Relaxed structures from a DFT study of these cases:
- S on N's site with added H near the interface of SiO2 on the polar faces of GaN
- S on N's site near the interface of SiO2 on the polar faces of GaN

They can include metastable forms and reference structures, such as a clean host or a free molecule. Learned potentials proposed many of the starting structures, and made any amorphous part.

A periodic cell (Ga79H7N74O73SSi33, charge +2), relaxed in r2SCAN:
267
Lattice="11.4786 0 0 -0.4415 11.4701 0 0.483 -0.349 25.1699" pbc="T T T"
N 2.306 8.85 0.419
N 8.46 7.204 0.495
N 4.594 11.111 0.575
N 9.381 4.178 0.718
N 6.24 4.89 0.725
N 3.22 5.739 0.689
N 0.126 6.489 0.679
N 5.41 8.017 0.656
N 1.9 0.455 0.828
N 1.025 3.471 0.809
N 10.721 9.556 0.798
N 7.722 10.352 0.827
N 10.322 1.186 0.92
N 7.205 1.924 0.901
N 4.099 2.721 0.938
Ga 8.003 5.442 1.22
Ga 1.883 7.069 1.233
Ga 10.262 7.732 1.211
Ga 4.072 9.348 1.187
Ga 6.753 0.099 1.339
Ga 3.725 0.878 1.318
Ga 11.149 4.747 1.297
Ga 4.987 6.217 1.333
Ga 7.19 8.551 1.287
Ga 1.037 10.087 1.293
Ga 8.984 2.421 1.424
Ga 2.769 4.006 1.41
Ga 9.46 10.866 1.447
Ga 0.592 1.708 1.452
Ga 5.865 3.188 1.466
N 8.046 5.513 3.235
N 1.901 7.049 3.234
N 10.267 7.77 3.213
N 4.093 9.314 3.207
N 6.744 0.1 3.314
N 3.693 0.889 3.315
N 11.188 4.731 3.267
N 4.974 6.268 3.284
N 7.179 8.548 3.251
N 1.029 10.07 3.266
N 0.625 1.681 3.382
N 5.847 3.192 3.389
N 2.773 3.983 3.353
N 9.423 10.805 3.381
N 8.959 2.417 3.468
Ga 9.419 4.296 3.817
Ga 1.937 0.368 3.943
Ga 10.374 1.09 3.916
Ga 7.108 1.873 3.925
Ga 6.279 4.995 3.905
Ga 3.212 5.777 3.931
Ga 0.134 6.527 3.879
Ga 8.514 7.304 3.866
Ga 5.412 8.051 3.904
Ga 2.354 8.814 3.914
Ga 10.761 9.523 3.925
Ga 7.635 10.314 3.947
Ga 4.54 11.066 3.945
Ga 4.072 2.677 3.981
Ga 1.015 3.476 3.974
N 9.42 4.255 5.812
N 8.518 7.316 5.843
N 1.908 0.38 5.907
N 10.341 1.119 5.91
N 7.163 1.918 5.912
Ga 8.987 2.412 5.851
N 4.087 2.69 5.945
N 1.005 3.46 5.916
N 6.276 4.992 5.867
N 3.228 5.763 5.891
N 0.124 6.515 5.873
N 5.434 8.045 5.896
N 2.357 8.827 5.887
N 10.758 9.553 5.889
N 7.639 10.333 5.917
N 4.56 11.09 5.921
Ga 8.056 5.517 6.264
Ga 11.174 4.728 6.53
Ga 1.906 7.041 6.5
Ga 10.283 7.795 6.528
Ga 9.419 10.798 6.535
Ga 6.761 0.13 6.575
Ga 3.661 0.886 6.551
Ga 0.624 1.673 6.558
Ga 5.854 3.223 6.556
Ga 2.761 3.993 6.551
Ga 4.978 6.274 6.568
Ga 7.188 8.558 6.564
Ga 4.118 9.31 6.57
Ga 1.027 10.081 6.566
H 8.67 2.738 7.739
N 1.903 7.056 8.434
N 6.751 0.169 8.539
N 3.637 0.883 8.508
N 0.612 1.669 8.521
N 5.809 3.204 8.519
N 2.733 4.006 8.501
N 11.191 4.7 8.487
N 4.944 6.281 8.549
N 10.289 7.836 8.496
N 7.183 8.614 8.546
N 4.132 9.31 8.55
N 1.031 10.101 8.55
N 9.434 10.801 8.491
S 8.02 5.502 8.554
N 8.902 2.436 8.676
Ga 10.308 1.12 9.03
Ga 0.153 6.532 9.036
Ga 4.016 2.688 9.087
Ga 4.535 11.119 9.147
Ga 1.913 0.391 9.246
Ga 7.081 1.939 9.248
Ga 1.024 3.445 9.219
Ga 3.162 5.79 9.19
Ga 5.455 8.032 9.236
Ga 2.341 8.799 9.152
Ga 10.786 9.57 9.23
Ga 7.659 10.397 9.195
Ga 9.6 4.105 9.34
Ga 8.579 7.56 9.326
Ga 5.975 4.908 9.405
N 10.227 1.196 10.907
N 0.215 6.523 10.899
N 3.993 2.757 10.973
N 3.224 5.771 11.112
N 2.373 8.804 11.098
N 7.737 10.38 11.142
N 4.533 11.154 11.132
N 7.107 1.965 11.166
N 0.907 3.432 11.244
N 9.393 4.204 11.209
N 8.522 7.311 11.243
N 1.924 0.414 11.295
N 6.182 4.947 11.346
N 5.484 8.055 11.255
N 10.794 9.498 11.268
Ga 4.122 9.347 11.521
Ga 11.153 4.864 11.725
Ga 9.537 10.916 11.719
Ga 6.789 0.155 11.763
Ga 3.74 1.045 11.781
Ga 0.428 1.57 11.752
Ga 8.914 2.398 11.752
Ga 5.696 3.104 11.85
Ga 2.73 4.004 11.825
Ga 8.008 5.473 11.813
Ga 1.899 7.013 11.808
Ga 10.373 7.608 11.76
Ga 1.101 10.043 11.941
Ga 4.884 6.293 12.031
Ga 7.253 8.642 11.954
O 10.641 6.096 13.118
O 10.961 0.348 13.206
O 4.856 2.032 13.253
H 2.765 3.972 13.347
H 1.688 6.937 13.315
O 6.644 -0.181 13.492
O 8.907 1.958 13.492
O 8.177 5.364 13.591
O 7.402 8.931 13.736
O 1.479 9.786 13.675
O 4.793 6.407 13.835
Si 9.827 0.918 14.311
Si 9.597 5.607 14.297
Si 7.076 10.35 14.467
O 8.517 11.097 14.781
Si 4.945 2.434 14.866
O 6.046 3.65 14.884
O 10.13 4.24 14.943
O 3.137 8.092 14.937
Si 2.386 9.524 14.973
O 3.563 10.656 14.962
Si 3.916 6.695 15.172
O 2.814 5.496 15.347
O 9.632 6.839 15.335
O 3.49 2.92 15.358
O 10.591 1.687 15.501
O 0.968 3.532 15.691
O 5.438 1.21 15.778
O 6.102 10.247 15.764
Si 10.885 3.224 15.957
Si 2.48 4.037 15.966
Si 4.733 11.09 16.011
O 7.367 5.856 16.051
Si 6.764 4.332 16.186
O 1.527 9.63 16.319
Si 8.507 6.962 16.484
O 4.774 6.814 16.574
O 7.887 3.307 16.72
O 8.177 8.541 16.68
O 10.49 9.894 16.86
O 5.598 4.462 17.307
O 10.332 3.388 17.482
O 2.613 4.11 17.547
Si 0.48 9.623 17.525
Si 9.017 9.671 17.509
O 4.202 10.818 17.507
O 8.103 10.992 17.695
Si 5.253 5.949 17.887
O 9.103 6.488 17.907
Si 8.804 3.219 18.068
O 0.523 8.187 18.294
O 0.882 10.818 18.561
O 6.587 6.44 18.712
O 8.574 1.832 18.842
Si 2.728 4.878 18.948
O 4.046 5.829 18.945
Si 4.863 -0.154 19.035
Si 7.999 0.333 19.006
O 9.385 9.218 19.029
O 6.407 0.301 19.144
O 8.334 4.372 19.114
Si 8.118 5.981 19.094
O 1.438 5.817 19.204
O 3.971 1.178 19.293
Si 0.984 7.321 19.587
O 2.878 3.677 19.996
O 4.024 10.065 20.012
Si 1.179 -0.12 20.093
O 2.261 8.061 20.245
O 1.629 1.418 20.32
Si 3.108 2.117 20.305
Si 9.421 10.123 20.381
O 8.132 11.091 20.353
O 8.582 6.632 20.489
O 10.683 11.12 20.534
O 11.225 7.162 20.645
Si 2.867 9.392 20.934
O 1.679 10.481 21.076
Si 9.769 7.382 21.297
O 9.462 8.963 21.497
O 3.957 2.21 21.68
O 5.381 0.053 22.288
O 3.26 8.952 22.463
Si 4.846 1.476 22.784
O 9.693 6.752 22.824
O 5.75 8.951 23.367
O 4.924 4.468 23.478
O 2.328 5.03 23.532
O 1.129 7.642 23.479
O 6.054 2.234 23.579
O 9.753 2.204 23.649
O 8.377 4.421 23.645
O 11.079 4.554 23.561
O 6.98 6.547 23.632
O 1.128 1.191 23.738
Ga 5.608 10.69 23.724
O 7.793 -0.248 23.802
O 4.277 6.908 23.774
O 8.316 8.621 23.827
Si 2.292 8.698 23.751
O 9.923 10.639 23.835
O 3.719 0.993 23.929
Ga 6.607 4.006 23.926
Ga 0.765 5.896 23.874
Si 8.536 7.035 23.916
O 1.616 10.184 23.869
Si 9.794 3.75 24.045
Si 5.741 7.552 24.047
Ga 10.864 0.881 24.083
Si 3.777 5.379 24.052
Si 2.321 0.261 24.231
Si 8.448 10.158 24.221
H 11.16 9.327 24.95
H 7.685 1.546 25.042
H 1.53 3.067 24.955
H 4.651 2.395 25.09

A periodic cell (Ga79H7N74O73SSi33, charge +2), relaxed in r2SCAN:
267
Lattice="11.4786 0 0 -0.4415 11.4701 0 0.483 -0.349 25.1699" pbc="T T T"
N 2.296 8.848 0.406
N 8.463 7.196 0.485
N 4.599 11.113 0.573
N 9.389 4.168 0.678
N 6.247 4.878 0.75
N 3.218 5.732 0.707
N 0.111 6.474 0.673
N 5.408 8.004 0.67
N 1.889 0.455 0.826
N 1.006 3.454 0.809
N 10.709 9.56 0.803
N 7.726 10.36 0.818
N 10.32 1.176 0.877
N 7.204 1.908 0.855
N 4.103 2.709 0.922
Ga 8.028 5.425 1.207
Ga 1.863 7.069 1.207
Ga 10.259 7.733 1.206
Ga 4.062 9.355 1.157
Ga 3.716 0.871 1.313
Ga 11.133 4.734 1.312
Ga 4.99 6.202 1.338
Ga 7.208 8.556 1.258
Ga 1.026 10.089 1.288
Ga 6.758 0.103 1.356
Ga 8.98 2.411 1.391
Ga 2.756 3.974 1.377
Ga 0.563 1.693 1.47
Ga 5.876 3.149 1.454
Ga 9.457 10.884 1.468
N 8.087 5.491 3.225
N 1.868 7.06 3.205
N 10.259 7.778 3.209
N 7.202 8.552 3.221
N 4.072 9.335 3.176
N 6.751 0.11 3.33
N 3.674 0.885 3.311
N 2.758 3.945 3.321
N 11.169 4.717 3.283
N 1.021 10.067 3.262
N 0.58 1.666 3.4
N 8.95 2.414 3.356
N 5.862 3.142 3.378
N 4.969 6.26 3.352
N 9.421 10.837 3.401
Ga 6.343 4.927 3.812
Ga 3.12 5.744 3.828
Ga 5.427 8.126 3.8
Ga 1.91 0.37 3.943
Ga 9.412 4.203 3.885
Ga 0.103 6.519 3.875
Ga 8.516 7.287 3.855
Ga 2.342 8.816 3.903
Ga 10.748 9.539 3.923
Ga 4.539 11.086 3.939
Ga 10.291 1.156 4.003
Ga 7.195 1.883 3.988
Ga 4.08 2.663 3.971
Ga 0.998 3.453 3.972
Ga 7.643 10.321 3.95
N 6.296 4.959 5.809
N 3.166 5.737 5.82
N 8.511 7.307 5.835
N 5.441 8.086 5.827
N 1.9 0.37 5.907
N 7.173 1.919 5.943
N 4.082 2.685 5.938
N 1.005 3.448 5.915
N 9.401 4.208 5.852
Ga 4.954 6.276 5.856
N 0.118 6.511 5.869
N 2.358 8.813 5.88
N 10.755 9.549 5.888
N 7.636 10.318 5.921
N 4.549 11.079 5.916
N 10.29 1.151 5.96
Ga 8.072 5.504 6.258
Ga 3.652 0.878 6.547
Ga 8.946 2.431 6.529
Ga 11.162 4.716 6.517
Ga 1.892 7.038 6.498
Ga 10.278 7.791 6.523
Ga 9.422 10.807 6.537
Ga 6.754 0.125 6.565
Ga 0.599 1.656 6.558
Ga 5.848 3.201 6.557
Ga 2.754 3.967 6.551
Ga 7.196 8.549 6.564
Ga 4.108 9.306 6.57
Ga 1.023 10.073 6.564
H 5.21 6.174 7.861
N 1.919 7.03 8.431
N 6.759 0.143 8.53
N 3.645 0.869 8.506
N 0.621 1.646 8.524
N 8.941 2.39 8.469
N 5.816 3.195 8.522
N 2.745 3.992 8.501
N 11.195 4.682 8.474
S 7.992 5.492 8.55
N 10.291 7.816 8.491
N 7.184 8.591 8.549
N 4.146 9.289 8.549
N 1.044 10.076 8.549
N 9.448 10.777 8.496
N 4.966 6.261 8.841
Ga 10.297 1.115 9.03
Ga 0.15 6.507 9.025
Ga 4.03 2.667 9.096
Ga 4.548 11.112 9.146
Ga 1.918 0.374 9.241
Ga 7.168 1.932 9.166
Ga 1.021 3.42 9.208
Ga 9.572 4.018 9.236
Ga 3.12 5.75 9.243
Ga 2.353 8.779 9.159
Ga 10.792 9.552 9.227
Ga 7.676 10.382 9.186
Ga 8.585 7.533 9.331
Ga 5.481 8.082 9.32
Ga 6.032 4.813 9.526
N 10.242 1.167 10.908
N 0.229 6.505 10.887
N 4.01 2.743 10.983
N 7.133 1.944 11.114
N 9.392 4.172 11.132
N 2.386 8.782 11.104
N 7.752 10.351 11.135
N 4.542 11.138 11.129
N 0.917 3.409 11.232
N 3.22 5.746 11.159
N 8.528 7.284 11.249
N 1.935 0.393 11.291
N 5.49 8.054 11.312
N 10.805 9.473 11.268
N 6.202 4.906 11.429
Ga 4.121 9.344 11.566
Ga 6.809 0.138 11.736
Ga 0.438 1.549 11.746
Ga 8.931 2.377 11.725
Ga 11.144 4.833 11.671
Ga 9.55 10.893 11.717
Ga 3.746 1.025 11.775
Ga 2.729 3.969 11.847
Ga 8.043 5.436 11.821
Ga 1.893 6.998 11.83
Ga 10.385 7.583 11.754
Ga 5.725 3.052 11.87
Ga 1.108 10.025 11.937
Ga 7.275 8.626 11.974
Ga 4.892 6.269 12.067
O 10.65 6.053 13.092
O 10.973 0.328 13.207
O 4.878 2.001 13.262
H 1.659 6.956 13.334
H 2.745 3.898 13.368
O 8.933 1.963 13.476
O 6.22 11.265 13.467
O 8.212 5.301 13.595
O 7.442 8.92 13.749
O 1.506 9.781 13.668
O 4.804 6.398 13.865
Si 9.841 0.916 14.302
Si 9.629 5.577 14.296
Si 7.093 10.343 14.461
O 8.522 11.105 14.781
Si 4.969 2.417 14.872
O 6.067 3.633 14.882
O 10.175 4.231 14.965
O 3.136 8.079 14.954
Si 2.397 9.517 14.977
O 3.58 10.643 14.963
Si 3.916 6.684 15.194
O 9.645 6.827 15.314
O 3.518 2.905 15.368
O 2.818 5.478 15.354
O 10.605 1.672 15.499
O 0.998 3.491 15.717
O 5.464 1.194 15.783
O 6.115 10.233 15.755
Si 10.912 3.199 15.972
Si 2.504 4.016 15.978
O 7.373 5.855 16.036
Si 4.75 11.075 16.013
Si 6.782 4.327 16.179
O 1.53 9.637 16.315
Si 8.523 6.952 16.467
O 4.771 6.805 16.595
O 7.912 3.31 16.714
O 8.192 8.529 16.672
O 10.493 9.891 16.857
O 5.617 4.453 17.303
O 10.354 3.36 17.495
Si 0.483 9.621 17.522
Si 9.022 9.662 17.506
O 4.214 10.805 17.507
O 2.649 4.099 17.557
O 8.098 10.976 17.693
Si 5.268 5.933 17.897
O 9.118 6.469 17.889
Si 8.82 3.207 18.067
O 0.53 8.18 18.284
O 0.883 10.811 18.561
O 6.606 6.428 18.709
O 8.577 1.82 18.836
Si 4.865 -0.159 19.034
Si 7.999 0.323 19.003
Si 2.744 4.87 18.956
O 4.071 5.807 18.966
O 9.391 9.21 19.025
O 6.407 0.3 19.145
O 8.354 4.361 19.114
Si 8.137 5.968 19.083
O 1.454 5.815 19.194
O 3.968 1.171 19.287
Si 0.992 7.316 19.579
O 2.872 3.67 20.008
O 4.026 10.061 20.013
Si 1.177 -0.128 20.092
O 2.268 8.058 20.235
O 1.627 1.411 20.317
Si 3.105 2.107 20.304
O 8.131 11.078 20.349
Si 9.422 10.114 20.378
O 8.598 6.623 20.477
O 10.682 11.112 20.533
O 11.235 7.158 20.639
Si 2.868 9.387 20.932
O 1.679 10.474 21.074
Si 9.778 7.375 21.289
O 9.463 8.953 21.492
O 3.956 2.196 21.677
O 5.379 0.037 22.284
O 3.254 8.941 22.462
Si 4.844 1.46 22.779
O 9.691 6.748 22.817
O 5.736 8.945 23.394
O 4.923 4.448 23.504
O 11.072 4.553 23.51
O 1.122 7.63 23.475
O 6.054 2.218 23.57
O 9.765 2.198 23.605
O 8.37 4.408 23.636
O 2.326 5.021 23.553
O 6.98 6.54 23.634
O 1.133 1.191 23.712
Si 2.277 8.696 23.744
Ga 5.617 10.691 23.726
O 7.803 -0.257 23.771
O 4.28 6.892 23.779
O 8.31 8.616 23.831
O 9.93 10.626 23.804
O 3.72 0.977 23.927
Ga 6.61 3.986 23.928
Ga 0.753 5.883 23.867
Si 8.537 7.03 23.909
O 1.605 10.181 23.865
Si 9.799 3.74 24.015
Ga 10.868 0.871 24.057
Si 3.777 5.368 24.064
Si 5.74 7.538 24.054
Si 2.314 0.26 24.227
Si 8.457 10.158 24.209
H 7.666 1.511 24.998
H 1.491 3.04 24.955
H 11.138 9.343 24.956
H 4.664 2.375 25.076

A periodic cell (Ga79H7N74O73SSi33, charge +2), relaxed in r2SCAN:
267
Lattice="11.4786 0 0 -0.4415 11.4701 0 0.483 -0.349 25.1699" pbc="T T T"
N 2.305 8.849 0.427
N 8.461 7.202 0.499
N 4.598 11.11 0.587
N 9.388 4.181 0.689
N 6.249 4.884 0.739
N 3.22 5.736 0.697
N 0.124 6.481 0.69
N 5.411 8.017 0.661
N 1.893 0.459 0.84
N 1.019 3.465 0.83
N 10.715 9.564 0.81
N 7.729 10.358 0.833
N 10.326 1.181 0.886
N 7.2 1.921 0.876
N 4.109 2.722 0.954
Ga 8.019 5.431 1.228
Ga 1.881 7.065 1.236
Ga 10.262 7.736 1.211
Ga 4.074 9.349 1.192
Ga 3.723 0.879 1.318
Ga 11.136 4.741 1.319
Ga 4.992 6.213 1.331
Ga 7.195 8.555 1.287
Ga 1.033 10.09 1.296
Ga 6.76 0.108 1.355
Ga 8.985 2.419 1.389
Ga 2.766 4.001 1.412
Ga 0.571 1.702 1.476
Ga 5.882 3.177 1.488
Ga 9.461 10.887 1.472
N 8.067 5.497 3.247
N 1.897 7.049 3.238
N 10.266 7.781 3.215
N 4.094 9.319 3.214
N 6.754 0.116 3.331
N 3.683 0.888 3.322
N 11.167 4.724 3.29
N 4.971 6.27 3.282
N 7.181 8.545 3.254
N 1.027 10.071 3.272
N 0.591 1.676 3.408
N 8.963 2.42 3.354
N 5.871 3.177 3.417
N 2.772 3.979 3.359
N 9.422 10.839 3.407
Ga 1.917 0.374 3.941
Ga 9.403 4.216 3.878
Ga 6.29 5 3.878
Ga 3.209 5.776 3.922
Ga 0.122 6.524 3.872
Ga 8.518 7.292 3.857
Ga 5.413 8.053 3.898
Ga 2.352 8.816 3.91
Ga 10.752 9.54 3.922
Ga 7.639 10.316 3.946
Ga 4.548 11.079 3.939
Ga 10.3 1.16 3.996
Ga 7.207 1.889 3.963
Ga 4.08 2.673 3.966
Ga 1.006 3.47 3.971
N 6.277 5.012 5.846
N 8.517 7.314 5.841
N 1.906 0.379 5.915
N 7.201 1.91 5.921
N 1.004 3.455 5.92
N 9.403 4.214 5.85
N 3.222 5.762 5.89
N 0.121 6.519 5.87
N 5.428 8.042 5.9
N 2.357 8.826 5.891
N 10.757 9.554 5.892
N 7.639 10.323 5.923
N 4.554 11.091 5.929
N 10.304 1.15 5.96
N 4.09 2.695 5.95
Ga 8.07 5.511 6.242
Ga 5.89 3.226 6.418
Ga 3.657 0.89 6.531
Ga 8.966 2.435 6.506
Ga 2.753 3.994 6.524
Ga 11.16 4.729 6.501
Ga 1.898 7.042 6.49
Ga 10.277 7.795 6.515
Ga 9.423 10.809 6.529
Ga 6.765 0.128 6.553
Ga 0.606 1.665 6.551
Ga 4.971 6.269 6.551
Ga 7.187 8.551 6.553
Ga 4.115 9.31 6.565
Ga 1.023 10.078 6.556
H 5.344 2.307 8.431
N 5.929 3.15 8.434
N 1.889 7.06 8.43
N 6.765 0.162 8.534
N 3.647 0.897 8.518
N 0.636 1.657 8.532
N 8.999 2.392 8.454
N 2.67 4.041 8.493
N 11.163 4.71 8.466
S 7.957 5.467 8.545
N 4.917 6.251 8.547
N 10.27 7.817 8.49
N 7.174 8.589 8.541
N 9.441 10.779 8.497
N 4.133 9.312 8.556
N 1.026 10.086 8.551
Ga 10.322 1.104 9.03
Ga 0.136 6.525 9.021
Ga 7.306 1.9 9.191
Ga 3.686 2.668 9.213
Ga 0.942 3.453 9.212
Ga 9.555 4.037 9.231
Ga 3.132 5.809 9.2
Ga 5.45 8.015 9.228
Ga 2.339 8.795 9.15
Ga 10.774 9.547 9.225
Ga 7.668 10.365 9.179
Ga 4.558 11.117 9.159
Ga 1.896 0.355 9.255
Ga 8.562 7.523 9.313
Ga 5.923 4.88 9.412
N 10.237 1.168 10.909
N 0.213 6.51 10.885
N 3.972 2.748 11.021
N 7.137 1.949 11.115
N 9.378 4.174 11.126
N 3.211 5.756 11.123
N 2.372 8.791 11.1
N 7.742 10.353 11.131
N 4.54 11.141 11.14
N 0.897 3.418 11.24
N 8.513 7.284 11.233
N 1.934 0.398 11.306
N 6.166 4.911 11.333
N 5.479 8.03 11.25
N 10.794 9.475 11.27
Ga 4.123 9.327 11.518
Ga 6.809 0.138 11.739
Ga 8.937 2.386 11.74
Ga 11.122 4.845 11.675
Ga 10.365 7.586 11.748
Ga 9.54 10.893 11.716
Ga 3.748 1.011 11.827
Ga 0.429 1.549 11.761
Ga 5.722 3.068 11.832
Ga 8.011 5.438 11.774
Ga 1.881 7.006 11.811
Ga 2.694 4.014 11.866
Ga 7.251 8.62 11.946
Ga 1.097 10.023 11.946
Ga 4.878 6.274 12.032
O 10.621 6.056 13.086
O 10.976 0.335 13.206
O 4.87 2.015 13.246
H 1.662 6.933 13.317
H 2.723 3.955 13.382
O 6.668 -0.157 13.478
O 8.927 1.956 13.482
O 8.173 5.298 13.554
O 7.385 8.929 13.724
O 1.478 9.781 13.679
O 4.802 6.367 13.834
Si 9.839 0.91 14.305
Si 9.583 5.573 14.273
Si 7.078 10.354 14.454
O 8.527 11.086 14.765
Si 4.95 2.427 14.864
O 6.054 3.635 14.87
O 10.129 4.225 14.943
O 3.164 8.086 14.898
Si 2.395 9.509 14.969
O 3.562 10.653 14.958
Si 3.923 6.683 15.166
O 3.494 2.921 15.341
O 2.81 5.494 15.347
O 9.612 6.826 15.287
O 10.599 1.675 15.498
O 0.972 3.524 15.687
O 6.102 10.25 15.749
O 5.433 1.204 15.778
Si 10.889 3.213 15.956
Si 2.482 4.032 15.965
O 7.364 5.849 16.02
Si 4.731 11.083 16.012
Si 6.769 4.324 16.171
O 1.545 9.585 16.319
Si 8.507 6.952 16.457
O 4.776 6.811 16.567
O 7.893 3.304 16.707
O 8.187 8.532 16.66
O 10.506 9.87 16.85
O 5.6 4.456 17.288
O 10.336 3.375 17.479
O 2.62 4.1 17.544
Si 0.493 9.597 17.524
Si 9.03 9.655 17.497
O 4.2 10.804 17.504
O 8.12 10.981 17.678
Si 5.259 5.941 17.878
O 9.107 6.468 17.875
Si 8.806 3.209 18.059
O 0.528 8.164 18.297
O 0.899 10.797 18.55
O 6.597 6.432 18.691
O 8.571 1.821 18.826
Si 2.738 4.864 18.948
O 4.054 5.818 18.936
Si 4.87 -0.174 19.037
Si 8.008 0.317 18.991
O 9.388 9.201 19.016
O 6.416 0.274 19.124
O 8.338 4.364 19.102
Si 8.128 5.973 19.076
O 1.448 5.801 19.211
O 3.988 1.163 19.301
Si 0.99 7.304 19.595
O 2.898 3.661 19.989
O 4.033 10.045 20.012
Si 1.188 -0.135 20.081
O 2.267 8.048 20.246
O 1.635 1.406 20.299
Si 3.115 2.1 20.308
O 8.141 11.079 20.338
Si 9.427 10.108 20.37
O 8.594 6.625 20.467
O 10.691 11.102 20.513
O 11.23 7.148 20.649
Si 2.873 9.379 20.939
O 1.688 10.472 21.069
Si 9.77 7.371 21.295
O 9.463 8.952 21.487
O 3.945 2.193 21.691
O 5.373 0.044 22.298
O 3.257 8.941 22.467
Si 4.843 1.468 22.796
O 9.679 6.748 22.819
O 5.745 8.949 23.372
O 4.93 4.463 23.492
O 11.076 4.567 23.527
O 2.331 5.025 23.538
O 1.129 7.638 23.491
O 6.053 2.227 23.581
O 9.774 2.208 23.62
O 8.374 4.413 23.632
O 6.978 6.546 23.638
O 1.139 1.189 23.72
Ga 5.613 10.687 23.735
O 7.797 -0.254 23.797
O 4.277 6.904 23.781
O 8.316 8.621 23.835
Si 2.292 8.695 23.76
O 9.926 10.634 23.813
Ga 6.613 3.997 23.937
Ga 0.768 5.888 23.884
Si 8.534 7.035 23.921
O 1.625 10.184 23.877
O 3.726 0.991 23.951
Si 9.801 3.753 24.025
Ga 10.872 0.877 24.067
Si 3.779 5.374 24.061
Si 5.74 7.55 24.053
Si 2.321 0.264 24.241
Si 8.456 10.16 24.224
H 7.647 1.535 25.018
H 1.517 3.057 24.975
H 11.146 9.347 24.963
H 4.671 2.399 25.107
